Calculated properties

| Compound | Space group | Theory | Average volume per atom [Å^3/atom] |
|---|---|---|---|
| NaSc7Zr2N10 | #160 | DFT-LDA | 11.3 |